{"formula": "ReSnTe4", "sg": "P3m1", "xc": "rev-vdW-DF2", "density of electronic states g(E) within roughly 0.2 eV on either side of the Fermi level [states/eV per atom]": 0.863}
{"formula": "Hf3ZrC3O", "sg": "Pmmm", "xc": "LDA", "density of electronic states g(E) within roughly 0.2 eV on either side of the Fermi level [states/eV per atom]": 0.200}
{"formula": "HfMoSe4", "case": "2D form", "xc": "LDA", "density of electronic states g(E) within roughly 0.2 eV on either side of the Fermi level [states/eV per atom]": 0.536}
{"formula": "ordered Sn0.5Ge0.5Se2", "sg": "P-3m1", "case": "-1% biaxial strain in the (0001) plane", "xc": "LDA", "density of electronic states g(E) within roughly 0.2 eV on either side of the Fermi level [states/eV per atom]": 0.172}
{"formula": "PtWSe4", "sg": "P2/m", "xc": "r2SCAN+rVV10", "density of electronic states g(E) within roughly 0.2 eV on either side of the Fermi level [states/eV per atom]": 0.499}
{"formula": "PtSe", "sg": "P63/mmc", "xc": "vdW-DF-cx", "density of electronic states g(E) within roughly 0.2 eV on either side of the Fermi level [states/eV per atom]": 0.550}
{"formula": "η-AuSn4", "sg": "Ccce", "case": "+1% biaxial strain in the (001) plane", "xc": "r2SCAN", "density of electronic states g(E) within roughly 0.2 eV on either side of the Fermi level [states/eV per atom]": 0.421, "strain-induced change in total energy [meV per atom]": 1.711, "average in-plane stress (σxx + σyy)/2 (tensile > 0) [GPa]": 0.900}
{"formula": "tungsten mononitride (WN)", "sg": "P63mc", "case": "+2.4% biaxial strain in the (10-10) plane", "xc": "PBE", "density of electronic states g(E) within roughly 0.2 eV on either side of the Fermi level [states/eV per atom]": 0.626, "Fermi velocity averaged over the Fermi surface [10⁵ m/s]": 4.224}
{"formula": "ScTaAl2", "sg": "Pmn21", "xc": "PBE", "density of electronic states g(E) within roughly 0.2 eV on either side of the Fermi level [states/eV per atom]": 0.625}
{"formula": "WTiGe2", "sg": "Pmm2", "case": "-0.75% uniaxial strain along [001]", "xc": "WC", "density of electronic states g(E) within roughly 0.2 eV on either side of the Fermi level [states/eV per atom]": 0.421, "Fermi velocity averaged over the Fermi surface [10⁵ m/s]": 5.712}
{"formula": "NbWSe4", "sg": "P-6m2", "xc": "rev-vdW-DF2", "density of electronic states g(E) within roughly 0.2 eV on either side of the Fermi level [states/eV per atom]": 0.470}
{"formula": "LuNiFeO4", "sg": "R3m", "xc": "PBE", "remark": "doubtful", "density of electronic states g(E) within roughly 0.2 eV on either side of the Fermi level [states/eV per atom]": 0.637, "spin polarisation in the vicinity of the Fermi level [%]": -78.28}